rev-vdW-DF2//r²SCAN+rVV10 run on O-terminated TiN(111) with 1 ML O on the sites of the next N layer and H on 1/3 of the O atoms, reaction O-[C5H13O2Si]* + HfCl4 → O-HfCl3* + [C5H13O2Si]Cl at a full inhibitor layer of trimethoxy(propyl)silane (bound by Si(nPr)(OMe)3 + H* → SiC5H13O2* + CH4O; 1.8 per nm²), lateral cell area: 1.62 nm² (remark: not checked against measurements; from a constrained structure, not a true saddle) finished: transition-state energy relative to the separated reactants = 3.65 eV, activation energy Ea referenced to the adsorbed state = 4.14 eV
LC-ωPBE-D3(BJ)/SMD//B3LYP-D4 run on solution-phase reaction H2O2 + In(OH)2(OIn(OH)2(H2O))(H2O) → In(OH)2(OOH)(H2O) + In(OH)3(H2O) (H2O solvent), purely implicit solvation in pure water, undissociated molecules at 1 M (remark: checked against only a few measurements) finished: Gibbs free energy change for the reaction at 25 °C = 47.7 kJ/mol
PW6B95-D3(BJ)//ωB97X-D3(BJ) run on gas-phase protolysis Ir(EtCp)(cod) + HCOOH → Ir(HCOO)(cod) + EtCpH, EtCpH: 1-ethylcyclopentadiene, cod: 1,5-cyclooctadiene (remark: the same calculation in ωB97M-V missed its lab check on activation energies) finished: enthalpy barrier at 298 K with respect to the free reactants on the singlet potential energy surface = 104.4 kJ/mol
LC-ωPBE-D3(BJ)/SMD//B3LYP-D4 run on reaction HF + SiF3(OP(O)(OH)2) → SiF4 + H3PO4 in aqueous solution, purely implicit solvation in pure water, undissociated molecules at 1 M (remark: checked against only a few measurements; the continuum hydrates HF too weakly) finished: Gibbs free energy change for the reaction at 25 °C = -32.5 kJ/mol
HSE06 run on O-decorated •Si≡Si_3 center in the near-interface region of a HfO2/Si(001) stack, 0.6 Å below the upper HfO2/Si(001) interface (interface 1), in the Si (remark: one site in one model; a nearby site is lower; a lower state of another sort isn't counted; the site was built around H, so may be tight; a lower structure may be missing; the passivant also bonds to other atoms; not checked against measurements) finished: BE relative to gas-phase atomic O (EF − EV = 0 in Si, positive = favorable binding) = 5.38 eV
dielectric-dependent range-separated hybrid r²SCAN run on free-standing 1T-SnS2 monolayer with Ge at the Sn site (remark: one charge is never the lowest in HSE06 (negative U); such values missed their lab check) finished: (2+/+) level relative to the valence band maximum = 1.23 eV, (2+/+) level's depth below the conduction band minimum = 2.35 eV, ε(+2/+1) vs. vacuum = -6.79 eV
ωB97M-V/SMD//B3LYP-D4 run on oxidation of the Ge–H bond in the Ge cluster model Ge(GeH3)2(OH)-H by H2O2 in aqueous solution, extra explicit H2O: 3, etchant: 1 mol/L, mechanism: one-step oxidation (remark: this method missed its lab check; the change with temperature is unreliable; B3LYP-D4 and ωB97M-V disagree, so the saddle may be misplaced; probably too high, as this functional overestimates saddles with a long O-O bond; ωB97M-V's barriers for Ge and SiGe are far above those from measured etch rates) finished: Gibbs free energy barrier at 80 °C (largest rise from the reactants or any preceding minimum) = 164.1 kJ/mol, decadic logarithm of the Eyring–Polanyi rate per bond in s⁻¹ at 80 °C with etchant at 1 mol dm⁻³ = -11.4
HISS run on amorphous indium gallium zinc oxide (In:Ga:Zn = 1:3:2 in atomic ratio) with interstitial oxygen, avg. over sites (remark: a learned potential made the glass; not checked against measurements, and a related check on crystals missed) finished: (0/2-) level's depth below the conduction band minimum = 1.70 eV, (0/2-) level relative to the valence band maximum = 2.07 eV
HSE06 run on α-aluminum oxide (R-3c), defect pair of N replacing O and N replacing O (N_O–N_O), charge +2, spin 1, about C1 symmetry, nucleus: Al with 5 O at 1.84 to 1.97 Å and 1 N at 2.05 Å, 2.05 Å from the atom with the most spin (remark: the isotropic part lacks core polarization) finished: ²⁷Al isotropic hyperfine coupling constant = 20.9 MHz, ²⁷Al anisotropic hyperfine constant b (A∥ = a + 2b) = 3.77 MHz
BEEF-vdW on rescaled rev-vdW-DF2 geometries run on B in place of one N atom in the top plane of the N-terminated ε-TaN(10-11) surface (remark: the same calculation in rev-vdW-DF2 missed its lab check on pure metals) finished: substitution energy (B taken from gaseous BH3 minus 3/2 H2, N returned to gaseous NH3 minus 3/2 H2) = 1.76 eV, energy of segregation from the corresponding site 4.8 Å deep to this site (negative if favorable) = 0.94 eV
scalar-relativistic r²SCAN run on free pair of neutral hydrogen and ruthenium atoms, most stable electronic state found within the spin-unrestricted approach finished: ⟨S²⟩ value at R = 0.25 Å = 3.75, ⟨S²⟩ value at R = 0.3 Å = 3.75, ⟨S²⟩ value at R = 0.35 Å = 3.75, ⟨S²⟩ value at R = 0.4 Å = 3.75, ⟨S²⟩ value at R = 0.45 Å = 3.75, ⟨S²⟩ value at R = 0.5 Å = 3.75
LDA run on rock-salt-structured MgO with Mg-site Be substitution (2 in 16 f.u.), lowest arrangement found, stress-free, space group Cc, pseudocubic axes a ≤ b ≤ c, single domain at 0 K and fixed strain (remark: the same calculation in r2SCAN+rVV10 missed its lab check; r2SCAN+rVV10 misses the rise in permittivity seen in real (Be,Mg)O films) finished: average static dielectric constant = 9.75, static κ along the a axis = 9.86, εb(0) = 9.91, c-axis static dielectric constant = 9.47
r2SCAN run on amorphous 4:2:3 indium-gallium-zinc oxide, In atom (bonded to 6 O at 2.09 to 2.40 Å), quenched, defect-free, sample ID 5 (remark: such values missed their lab check, which had only other elements; a learned potential made the glass) finished: C_Q (e²qQ/h) of ¹¹⁵In = 198 MHz, EFG asymmetry parameter η = 0.41
HSE06+rVV10 on r²SCAN+rVV10 geometries run on one Pt atom on free-standing monolayer 1T-PtSe2 with one Pt vacancy (remark: the same calculation in r2SCAN+rVV10 missed its lab check; a much deeper state that heals the lattice may be missing; a lower state that displaces an atom of the sheet isn't counted) finished: Eb at the lowest-energy site, relative to the free atom (positive = bound) = 5.50 eV, lowest-energy-site energy with respect to an adatom on the pristine monolayer = -2.32 eV
B2GP-PLYP-D3(BJ)//ωB97X-D3(BJ) run on gaseous Hf(OEt)4, name: tetraethoxohafnium (remark: not checked against measurements; the ion is at best metastable) finished: EA_ad = -0.78 eV, E(neutral) − E(anion) at the anion's equilibrium geometry = 1.09 eV
r2SCAN run on interstitial C at the Σ3 (112)[1-10] symmetric tilt grain boundary in L12 Al3Sc, area per solute atom of 1.64 nm² (remark: not checked against measurements; the host has moments that may be an artifact; the cut leaves faces that lie above the crystal's plain ones) finished: free-surface minus interface segregation energy per solute atom (Rice-Wang, negative = embrittling), with the most stable site on either fracture surface = -0.28 eV, ΔW_sep (solute at its lowest-energy fracture-surface site) = -0.03 J/m^2, surface segregation energy from an interstitial site in bulk Al3Sc, solute at its most stable site on either fracture surface (negative if bound) = -1.07 eV
r²SCAN+rVV10 run on vacuum-separated ZrO2 (111) slab containing 5 cation planes and constructed from the cubic structure (space group Fm-3m), pristine surface, fixed symmetry (remark: not checked against measurements; keeps its phase only while its symmetry is held) finished: surface stress along the 7.18 Å cell edge (tensile positive) = 5.40 N/m, τ⊥ (surface stress normal to the 7.18 Å cell edge, tension positive) = 5.40 N/m, magnitude of the shear component of the surface stress along the 7.18 Å axis = 0.00 N/m
r2SCAN run on amorphous In-Ga-Zn oxide (In:Ga:Zn = 1:2:1), O atom (bonded to 3 Ga; 2.84 Å from the defect) at an O vacancy (charge 0; the missing O was bonded to 2 Ga and 1 Zn; nearest metals Zn at 1.6 Å, Ga at 1.6 Å, Ga at 1.6 Å, Ga at 3.1 Å and Ga at 3.3 Å) (remark: not checked against measurements; a learned potential made the glass; with the core hole its sign may differ) finished: O 1s binding energy shift without final-state effects, relative to the O average in the defect-free film = 0.28 eV, O 1s binding energy shift without final-state effects, relative to the same atom in the absence of the defect = 0.02 eV
HSE06 + one-dimensional multiphonon theory run on quartz (silicon dioxide) (P3_221), P replacing Si (P_Si), total magnetic moment 1 μB for q = 0 and 0 μB for q = -1, metastable configuration at q = 0 (remark: one charge is never the lowest (negative U); one vibration describes it poorly; other routes probably dominate; depends on where the coupling is taken; such values missed their lab check badly, and real capture can be far faster) finished: direct nonradiative multiphonon hole capture cross section at T = 300 K, initial charge state -1 = 3.5e-20 cm², direct nonradiative multiphonon hole capture cross section at T = 150 K, initial charge state -1 = 4.7e-20 cm², direct nonradiative multiphonon hole capture cross section at T = 450 K, initial charge state -1 = 4.7e-20 cm², hole capture coefficient Cp at 300 K by direct multiphonon capture, initial charge state -1 = 2e-13 cm³/s, activation energy of the hole capture cross section near 300 K for charge state -1 = 0.00 eV
a collision-limit estimate on ωB97M(2)//PBE0-D3(BJ) with Lindemann falloff run on gas-phase reaction Al(CH3)2F → Al(CH3)F + CH3 (remark: not checked against measurements) finished: lg(k_upper / s⁻¹) at 300 °C, 100 Pa of N2 = -14.2
RPBE run on Ti on the Cu site at the (101)[010] symmetric tilt grain boundary of θ-CuAl2, solute coverage 1.08 atoms/nm² (remark: not checked against measurements; a lower structure of the clean boundary exists) finished: segregation energy at the most favourable site relative to the corresponding bulk CuAl2 site, negative if bound = -0.23 eV
r2SCAN run on amorphous In-Ga oxide (In:Ga = 1:5), Ga atom (bonded to 4 O; 2.82 Å from the defect) at interstitial H (charge +1; as a hydroxyl; nearest metals Ga at 2.4 Å, Ga at 2.5 Å, In at 2.7 Å, Ga at 2.8 Å and Ga at 3.0 Å) (remark: not checked against measurements; a learned potential made the glass; without the cell's charged background, about 0.2 eV higher per unit of positive charge; with the core hole its sign may differ) finished: Ga 1s binding energy shift without final-state effects, relative to the Ga average in the defect-free film = 0.18 eV, Ga 1s binding energy shift without final-state effects, relative to the same atom in the absence of the defect = -0.01 eV
r²SCAN+rVV10 run on hydroxylated (-111) face of monoclinic-phase HfO2 bearing 2.3 terminal and 2.3 bridging OH groups per square nanometer, surface Hf atom (bonded to 6 O, and to N of the adsorbate; 1.8 Å below the adsorbate-free surface's top heavy atom; one of 2 alike) beside the adsorbed product of the step O-Hf(NEtMe)3* + O3 → O-Hf(NEtMe)2(NMeCHMe-OOOH)* (earlier: Hf(NEtMe)4 binds at O-H and loses NEtMe as HNEtMe), areal coverage of 0.76 per square nanometer (remark: the product may have lower forms) finished: min. Hf-O bond distance = 2.05 Å, longest Hf-O bond distance = 2.28 Å, length of the Hf-N bond to the adsorbed species = 2.47 Å
r2SCAN run on amorphous Ga-Zn-O with Ga:Zn = 1:2, O atom (bonded to 4 Zn at 1.93 to 1.98 Å), quenched, defect-free, sample ID 1 (remark: such values missed their lab check; a learned potential made the glass) finished: ¹⁷O quadrupole coupling constant (C_Q) = 3.07 MHz, EFG asymmetry parameter η = 0.83
transition-state theory on rev-vdW-DF2//r²SCAN+rVV10 run on OH-terminated amorphous Ta2O5 (4.7 OH nm⁻²), reaction HfCp(NMe2)3 → Hf(C5H5)(NMe2)2* + NMe2* (HfCp(NMe2)3 = (cyclopentadienyl)tris(dimethylamido)hafnium), 1.27 nm² periodic slab, gas held at 10 Pa (remark: this method missed its lab check on sticking probabilities; one patch of a glass that a learned potential made; the slab has a lower form; with estimated vibrations) finished: log10 k_fwd (k_fwd in s⁻¹, adsorbed reactant) at 250 °C = 10.1
r2SCAN run on non-defect O atom near the interface of a-InGaZn4O7 with an a-HfO2 overlayer, 0.2 Å into the amorphous HfO2 from interface 1, total charge +1, reaction: O-H → H on another O, sought towards the channel's middle (remark: one path at one site in one model; not checked against measurements) finished: forward activation energy = 0.39 eV, energy of the transition state relative to the final state = 0.34 eV, ΔE = E_final − E_initial = 0.05 eV
r²SCAN+rVV10 run on β-Si3N4(0001) at a coverage of 6.0 F nm⁻² plus 6.0 NH nm⁻², top Si atom (originally bonded to 3 N and 1 F) carrying 1 NMe2 (the surface has 1 F fewer), lateral cell area of 1.50 nm² finished: Bader charge of the Si atom = 3.22 e, total net charge on the ligands (Bader) = -0.78 e, outward displacement of the Si atom = 0.10 Å, shortest Si–surface bond length = 1.71 Å, CN of Si to the surface (remaining bonds, excluding ligands) = 3
PBEsol ΔSCF on r²SCAN+rVV10 geometries run on Mo(110) with one threefold-site O atom per two top-layer Mo atoms (2×1 periodicity), surface Mo atom (bonded to O and 10 Mo, and to S of the adsorbate; 1.1 Å below the adsorbate-free surface's top heavy atom) beside intact adsorbed EtSH, areal coverage of 0.89 per square nanometer (remark: its lab check passed, but had no case like this; at best metastable, as a reacted form is lower) finished: binding energy of the Mo 3d5/2 photoemission line (zero at the Fermi level, calibrated using one measured line) = 228.09 eV, Mo 3d5/2 relative binding energy (substrate line set to zero) = 0.19 eV
LAK on r²SCAN geometries run on amorphous In-Ga-Zn oxide (In:Ga:Zn = 3:1:2), Zn atom (bonded to 4 O; 2.43 Å from the defect) at interstitial H (charge +1; as a hydroxyl; nearest metals Zn at 2.4 Å, In at 2.7 Å, In at 2.7 Å, In at 2.7 Å and Ga at 3.4 Å) (remark: such values missed their lab check; a learned potential made the glass; the sign means little, as η is near 1) finished: C_Q(⁶⁷Zn) = -20.0 MHz
PBEsol run on rock-salt TaC (Fm-3m), Cd on Ta's site (remark: not checked against measurements) finished: V_rel = 4.2 Å3, dE_f/dε for biaxial strain in the (001) plane, tension positive = -149 meV/%, formation energy change per unit tensile strain under [100] uniaxial stress = -64 meV/%
HSE06 on r²SCAN geometries run on amorphous 1:4:1 indium-gallium-zinc oxide, O atom (neighbours Ga at 1.87 Å (which has 4 O), Ga at 1.87 Å (3 O), Ga at 2.13 Å (5 O), In at 2.56 Å (6 O); 2.9 Å from the defect) at an O vacancy (charge +1; the missing O was bonded to 3 Ga and 1 Zn; nearest metals Ga at 1.7 Å, Ga at 2.0 Å, Ga at 2.4 Å, Zn at 2.6 Å and Ga at 3.6 Å) (remark: a learned potential made the glass; this form is never the stable one in HSE06) finished: integrated s spin density within the atom's PAW sphere = 0.004 electrons, atomic p spin population (PAW sphere) = 0.051 electrons
B3LYP-D4/C-PCM run on reaction intermediate for cleavage of the Ga–N bond in Ga(OH)2(H2O)-NH2 (GaN cluster model) by HF in aqueous solution, 3 further explicit waters, etchant at 1 mol/L, a path on which the metal first binds the new group; at this point: with the bond whole and a new group other than water on the metal finished: length of the Ga–N bond to the leaving group = 1.984 Å, gallium–fluorine distance in the new bond = 1.829 Å, angle of the new bond relative to the bond to the leaving group = 104 degrees